loss of one H atom from adsorbed CH3OH to the Ir(111) surface, leaving CH3O* and H*, at an oxygen precoverage of 9.7 atoms per nm², surface cell area 1.03 nm² by harmonic transition-state theory on RPBE//rev-vdW-DF2 (remark: the layer rearranges into a higher form than its reference, and a lower one may exist; the barrier may be too high, as the path starts above the reactants' lowest state; the search may have missed a lower arrangement of the layer; the reactant is unbound in this method, so this means little) => log10 of the forward rate constant in s⁻¹ (200 °C) -1.4, log10 of the forward rate constant in s⁻¹ (300 °C) 1.0, log10 of the forward rate constant in s⁻¹ (400 °C) 2.7
reaction (CH3)2NNH2* → N(CH3)2* + NH2* on Ru(0001) precovered with 3.1 Me-amd per nm², 1.59 nm² cell, Me-amd: N,N'-dimethylacetamidinate by harmonic transition-state theory on rev-vdW-DF2 (remark: this method missed its lab check on clean surfaces' barriers; the barrier may be too high, as the path starts above the reactants' lowest state; may be too fast, as any rise to the separated fragments isn't counted) => log10 of the forward rate constant in s⁻¹ (200 °C) 1.9, log10 of the forward rate constant in s⁻¹ (300 °C) 3.7, log10 of the forward rate constant in s⁻¹ (400 °C) 5.0, log10 of the reaction probability per collision from the gas (300 °C, if the layer doesn't block it) -11.3
Al(CH3CH(CH2)CH3)3Cl* → Al(CH3CH(CH2)CH3)3* + Cl* on the Al-terminated D0₂₃ ZrAl3(110) surface by harmonic transition-state theory on optB88-vdW//rev-vdW-DF2 (remark: the same calculation in rev-vdW-DF2 missed its lab check on barriers; a reactant or product has no intact minimum) => log10 of the forward rate constant in s⁻¹ (200 °C) 9.1, log10 of the forward rate constant in s⁻¹ (300 °C) 9.8, log10 of the forward rate constant in s⁻¹ (400 °C) 10.3
dissociation of RuCl2(CO)3* into RuCl(CO)3* and Cl* on the Al-terminated RuAl(100) surface precovered with 14.9 Al atoms/nm², surface cell area 1.07 nm² by harmonic transition-state theory on r²SCAN+rVV10//rev-vdW-DF2 (remark: the same calculation in rev-vdW-DF2 missed its lab check on clean surfaces' barriers; it may split as it lands; the layer is metastable; a lower path, on which other bonds change too, may exist; may be too fast, as any rise to the separated fragments isn't counted) => log10 of the forward rate constant in s⁻¹ (200 °C) 2.0, log10 of the forward rate constant in s⁻¹ (300 °C) 3.9, log10 of the forward rate constant in s⁻¹ (400 °C) 5.2
dissociation of Ni(CH2CHCH2)2* into Ni(CH2CHCH2)(CH2CCH2)* and H* on the Si-terminated NiSi2(111) surface precovered with 15.6 Si atoms/nm², surface cell area 1.15 nm² by harmonic transition-state theory on RPBE//rev-vdW-DF2 (remark: the barrier may be too low, as DFT didn't follow the whole path; may be too fast, as any rise to the separated fragments isn't counted) => log10 of the forward rate constant in s⁻¹ (200 °C) -1.6, log10 of the forward rate constant in s⁻¹ (300 °C) 1.2, log10 of the forward rate constant in s⁻¹ (400 °C) 3.2, log10 of the reaction probability per collision from the gas (300 °C) -12.8
reaction MoO2(acac)2* → MoO2(acac)* + acac* on Mo(110) precovered with 1.7 acac per nm², 1.75 nm² cell, acac: acetylacetonate by harmonic transition-state theory on RPBE//rev-vdW-DF2 (remark: the layer rearranges into a higher form than its reference, and a lower one may exist; the search may have missed a lower arrangement of the layer; may be too fast, as any rise to the separated fragments isn't counted) => log10 of the forward rate constant in s⁻¹ (200 °C) 3.7, log10 of the forward rate constant in s⁻¹ (300 °C) 5.4, log10 of the forward rate constant in s⁻¹ (400 °C) 6.5, log10 of the reaction probability per collision from the gas (300 °C, if the layer doesn't block it) -6.8
the reaction Rh(C2H4)2(acac)* → Rh(CH3C(O)CHC(CH2)O)(C2H4)2* + H* on Rh(211) precovered with 4.5 Si per nm², 1.78 nm² cell, acac: acetylacetonate by harmonic transition-state theory on optB88-vdW//rev-vdW-DF2 (remark: the same calculation in rev-vdW-DF2 missed its lab check on clean surfaces' barriers; may be too fast, as any rise to the separated fragments isn't counted) => log10 of the forward rate constant in s⁻¹ (200 °C) 6.6, log10 of the forward rate constant in s⁻¹ (300 °C) 7.8, log10 of the forward rate constant in s⁻¹ (400 °C) 8.6, log10 of the reaction probability per collision from the gas (300 °C) 0.0
reaction cyclo[CH(SiI)CHCHCHCH]* → cyclo[CH(Si)CHCHCHCH]* + I* on Ni/Si-terminated NiSi(010) (axes b < a < c) by harmonic transition-state theory on optB88-vdW//rev-vdW-DF2 (remark: the same calculation in rev-vdW-DF2 missed its lab check on barriers; the saddle has no imaginary mode on a rigid slab) => log10 of the forward rate constant in s⁻¹ (200 °C) 9.1, log10 of the forward rate constant in s⁻¹ (300 °C) 9.8, log10 of the forward rate constant in s⁻¹ (400 °C) 10.2, log10 of the backward rate constant in s⁻¹ (300 °C, per site at unit coverages) 9.4
reaction MoH(Cp)* → Mo(Cp)* + H* on Si-terminated Mo5Si3(110) by harmonic transition-state theory on optB88-vdW//rev-vdW-DF2 (remark: the same calculation in rev-vdW-DF2 missed its lab check on barriers) => log10 of the forward rate constant in s⁻¹ (200 °C) 12.6, log10 of the forward rate constant in s⁻¹ (300 °C) 12.7, log10 of the forward rate constant in s⁻¹ (400 °C) 12.7, log10 of the backward rate constant in s⁻¹ (300 °C, per site at unit coverages) 11.8
reaction SiH2I2* → SiHI2* + H* on Si-terminated CoSi2(111) precovered with 6.3 CH2CHCH2 per nm², surface cell area 1.12 nm² by harmonic transition-state theory on optB88-vdW//rev-vdW-DF2 (remark: the same calculation in rev-vdW-DF2 missed its lab check on clean surfaces' barriers; the surface itself rearranges; the layer rearranges into a higher form than its reference, and a lower one may exist; the search may have missed a lower arrangement of the layer; the barrier may be too low, as DFT didn't follow the whole path; may be too fast, as any rise to the separated fragments isn't counted) => log10 of the forward rate constant in s⁻¹ (200 °C) -6.0, log10 of the forward rate constant in s⁻¹ (300 °C) -2.7, log10 of the forward rate constant in s⁻¹ (400 °C) -0.4, log10 of the reaction probability per collision from the gas (300 °C, if the layer doesn't block it) -14.3
the reaction SiH2Cl2* → SiH2Cl* + Cl* on Ru/Si-terminated CsCl-type RuSi(110) precovered with 7.2 Cl per nm², 0.97 nm² cell by harmonic transition-state theory on RPBE//rev-vdW-DF2 (remark: the layer rearranges into a higher form than its reference, and a lower one may exist; the saddle has no imaginary mode on a rigid slab; the surface itself rearranges; the saddle is mainly another motion than the bond's breaking; the reactant is unbound in this method, so this means little) => log10 of the forward rate constant in s⁻¹ (200 °C) 4.3, log10 of the forward rate constant in s⁻¹ (300 °C) 5.8, log10 of the forward rate constant in s⁻¹ (400 °C) 6.9
reaction TaH(NH3)Cp2* → TaHCp2* + NH3* on N-terminated ε-TaN(10-11) by harmonic transition-state theory on RPBE//rev-vdW-DF2 (remark: an adsorbate's ring lies on the surface, and has nearly left its metal; the barrier may be far too high, as the path may not begin at the reactant's lowest pose) => log10 of the forward rate constant in s⁻¹ (200 °C) 7.7, log10 of the forward rate constant in s⁻¹ (300 °C) 8.7, log10 of the forward rate constant in s⁻¹ (400 °C) 9.4, log10 of the backward rate constant in s⁻¹ (300 °C, per site at unit coverages) -5.3
the reaction CCHCH2CHCCHCHCO* → CHCHCCHCH2CHC* + CO* on Pt(111) by harmonic transition-state theory on rev-vdW-DF2 (remark: this method missed its lab check on barriers) => log10 of the forward rate constant in s⁻¹ (200 °C) 5.9, log10 of the forward rate constant in s⁻¹ (300 °C) 7.4, log10 of the forward rate constant in s⁻¹ (400 °C) 8.4, log10 of the backward rate constant in s⁻¹ (300 °C, per site at unit coverages) 1.1
loss of one H atom from adsorbed CHCHNH to the surface, forming CHCHN* and H*, on Al-terminated NiAl(100) by harmonic transition-state theory on RPBE//rev-vdW-DF2 => log10 of the forward rate constant in s⁻¹ (200 °C) 0.3, log10 of the forward rate constant in s⁻¹ (300 °C) 2.5, log10 of the forward rate constant in s⁻¹ (400 °C) 4.1, log10 of the backward rate constant in s⁻¹ (300 °C, per site at unit coverages) 0.2
the reaction SiCl2CH3* → CH3* + SiCl2* on Si/Ti-terminated Ti5Si3(0001) by harmonic transition-state theory on RPBE//rev-vdW-DF2 (remark: the program warned about an electronic state) => log10 of the forward rate constant in s⁻¹ (200 °C) -4.2, log10 of the forward rate constant in s⁻¹ (300 °C) -1.0, log10 of the forward rate constant in s⁻¹ (400 °C) 1.2, log10 of the backward rate constant in s⁻¹ (300 °C, per site at unit coverages) -3.5
the reaction SiH3Cl* → SiH2Cl* + H* on Si-terminated C54-TiSi2(111) precovered with 10.3 CH3 per nm², 1.36 nm² cell by harmonic transition-state theory on rev-vdW-DF2 (remark: this method missed its lab check on clean surfaces' barriers; the surface itself rearranges; the layer rearranges into a lower form than its reference; the layer has a lower arrangement that the search missed; counts from the reactant's rearranged layer; the top may be too high, as its layer is in a higher form than the reactant's; may include a further rebuilding of the surface; the barrier may be too low, as DFT didn't follow the whole path) => log10 of the forward rate constant in s⁻¹ (200 °C) -9.5, log10 of the forward rate constant in s⁻¹ (300 °C) -6.0, log10 of the forward rate constant in s⁻¹ (400 °C) -3.6
reaction Al(CH3CH(CH2)CH3)3Cl* + NiCl* → Al(CH3CH(CH2)CH3)2Cl* + Ni(CH3CH(CH2)CH3)Cl* on Al-terminated Ni2Al3(10-11) by harmonic transition-state theory on optB88-vdW//rev-vdW-DF2 (remark: the same calculation in rev-vdW-DF2 missed its lab check on barriers; the saddle is only one stage's, and another may be higher; DFT didn't follow the whole path; the saddle is mainly another motion than the bond's breaking) => log10 of the forward rate constant in s⁻¹ (200 °C, per site at unit coverages) 5.2, log10 of the forward rate constant in s⁻¹ (300 °C, per site at unit coverages) 6.5, log10 of the forward rate constant in s⁻¹ (400 °C, per site at unit coverages) 7.4, log10 of the backward rate constant in s⁻¹ (300 °C, per site at unit coverages) 1.1
reaction Hf(Cp)* + H* → Hf* + CpH* on Hf/N-terminated HfN(100) by harmonic transition-state theory on r²SCAN+rVV10//rev-vdW-DF2 (remark: the same calculation in rev-vdW-DF2 missed its lab check on barriers; a lower minimum lies just before the saddle; only an estimate, as no saddle converged) => log10 of the forward rate constant in s⁻¹ (200 °C, per site at unit coverages) -14.6, log10 of the forward rate constant in s⁻¹ (300 °C, per site at unit coverages) -9.9, log10 of the forward rate constant in s⁻¹ (400 °C, per site at unit coverages) -6.5
decomposition of adsorbed Cu(CH3CH(CH3)NC(CH3)NC(CH3)CH3) to Cu* plus CH3CH(CH3)NC(CH3)NC(CH3)CH3* on the θ-CuAl2(101) surface terminated by Al and Cu by harmonic transition-state theory on RPBE//rev-vdW-DF2 => log10 of the forward rate constant in s⁻¹ (200 °C) 9.5, log10 of the forward rate constant in s⁻¹ (300 °C) 10.0, log10 of the forward rate constant in s⁻¹ (400 °C) 10.4, log10 of the backward rate constant in s⁻¹ (300 °C, per site at unit coverages) 9.0
reaction CoH(tmeda)Cl* → Co(tmeda)Cl* + H* on Co(0001), tmeda: tetramethylethylenediamine by harmonic transition-state theory on r²SCAN+rVV10//rev-vdW-DF2 (remark: the same calculation in rev-vdW-DF2 missed its lab check on barriers; only an estimate, as no saddle converged) => log10 of the forward rate constant in s⁻¹ (200 °C) 7.6, log10 of the forward rate constant in s⁻¹ (300 °C) 8.5, log10 of the forward rate constant in s⁻¹ (400 °C) 9.1
decomposition of surface-bound SiH3Cl to surface-bound SiH3 and Cl on Si-terminated PtSi(011) (b < a < c) bearing an F precoverage of 5.1 per nm², surface cell area 1.58 nm² by harmonic transition-state theory on r²SCAN+rVV10//rev-vdW-DF2 (remark: the same calculation in rev-vdW-DF2 missed its lab check on clean surfaces' barriers) => log10 of the forward rate constant in s⁻¹ (200 °C) -4.2, log10 of the forward rate constant in s⁻¹ (300 °C) -1.5, log10 of the forward rate constant in s⁻¹ (400 °C) 0.4, log10 of the reaction probability per collision from the gas (300 °C, if the layer doesn't block it) -13.5
the reaction Ni(CH2CHCH2)2* → Ni(CH2CHCH2)(CH2CCH2)* + H* on Ni-terminated δ-Ni2Si(100) (axes b < a < c) precovered with 7.6 H per nm², 1.05 nm² cell by harmonic transition-state theory on optB88-vdW//rev-vdW-DF2 (remark: the same calculation in rev-vdW-DF2 missed its lab check on clean surfaces' barriers; the layer rearranges into a higher form than its reference, and a lower one may exist; the barrier may be too low, as DFT didn't follow the whole path; may be too fast, as any rise to the separated fragments isn't counted) => log10 of the forward rate constant in s⁻¹ (200 °C) 2.5, log10 of the forward rate constant in s⁻¹ (300 °C) 4.4, log10 of the forward rate constant in s⁻¹ (400 °C) 5.7, log10 of the reaction probability per collision from the gas (300 °C, if the layer doesn't block it) 0.0
dissociation of adsorbed SiH3CH3 into adsorbed CH3 and SiH3 on Si-terminated TaSi2(10-12) with 15.7 preadsorbed F atoms per nm², surface cell area 1.53 nm² by harmonic transition-state theory on r²SCAN+rVV10//rev-vdW-DF2 (remark: the same calculation in rev-vdW-DF2 missed its lab check on clean surfaces' barriers; the surface itself rearranges; the layer rearranges into a lower form than its reference; the layer has a lower arrangement that the search missed; the barrier may be too high, as the path starts above the reactants' lowest state; counts from the reactant's rearranged layer; the top may be too high, as its layer is in a higher form than the reactant's; the search may have missed a lower arrangement of the layer; may include a further rebuilding of the surface) => log10 of the forward rate constant in s⁻¹ (200 °C) -5.6, log10 of the forward rate constant in s⁻¹ (300 °C) -2.6, log10 of the forward rate constant in s⁻¹ (400 °C) -0.5
bond scission in MoF5* giving MoF4* + F* on Si-terminated tetragonal MoSi2(112) after adsorption of an additional 16.9 Si atoms nm⁻², surface cell area 1.24 nm² by harmonic transition-state theory on rev-vdW-DF2 (remark: this method missed its lab check on clean surfaces' barriers; the surface itself rearranges; the layer rearranges into a lower form than its reference; an adsorbed state may be short-lived; a ligand has nearly left the adsorbed molecule; the layer has a lower arrangement that the search missed; counts from the reactant's rearranged layer; no saddle, as the path falls straight to the products; may be too fast, as any rise to the separated fragments isn't counted) => log10 of the forward rate constant in s⁻¹ (200 °C) 12.2, log10 of the forward rate constant in s⁻¹ (300 °C) 12.2, log10 of the forward rate constant in s⁻¹ (400 °C) 12.2